Computed values

Task: estimate the DD-PBE0 on HSE06 geometries result for interstitial Si in 4H-SiC in P63mc (4H polytype, charge +3, spin 1/2, about C3v symmetry, nucleus: Si with 4 C at 1.83 to 2.06 Å and 1 Si at 2.36 Å, 2.36 Å from the atom with the most spin, mean of 3 alike) (remark: this charge is never the stable one).
Answer: site spin magnetisation (Voronoi-cell integration) 0.039 electrons

Q: What does DD-PBE0 on HSE06 geometries give for the Ta interstitial (Ta_{i}) in Si (charge +2, spin 3/2, about Td symmetry, nucleus: Si with 4 Si at 2.35 to 2.36 Å, 5.96 Å from the atom with the most spin, mean of 12 alike) (remark: sensitive to the k-mesh)?
A: The site spin magnetisation (Voronoi-cell integration) is 0.009 electrons.

Q: What does r²SCAN on HSE06 geometries give for As on Si's site in β-Si3N4 in P63/m (charge 0, spin 1/2, about Cs symmetry, nucleus: Si with 4 N at 1.72 to 1.74 Å, 5.87 Å from the atom with the most spin, mean of 2 alike) (remark: this charge is never the stable one)?
A: The site spin magnetisation (Voronoi-cell integration) is 0.004 electrons.

Q: What does DD-PBE0 on HSE06 geometries give for Al substituting for Hf (Al_{Hf}) in HfO2 in Pca21, #29 (charge 0, spin 1/2, about C1 symmetry, nucleus: Hf with 7 O at 2.01 to 2.36 Å, 2.36 Å from the atom with the most spin) (remark: a lower, rearranged state exists; the electron may be partly the host's own)?
A: The site spin magnetisation (Voronoi-cell integration) is -0.006 electrons.

Q: What does PBEsol on HSE06 geometries give for Sc substituting for Si (Sc_{Si}) in alpha-quartz SiO2 in P3221, #154 (charge 0, spin 1/2, about C1 symmetry, nucleus: Si with 4 O at 1.60 to 1.63 Å, 3.47 Å from the atom with the most spin) (remark: HSE06, which gave the structure, may spread the hole too far)?
A: The site spin magnetisation (Voronoi-cell integration) is 0.000 electrons.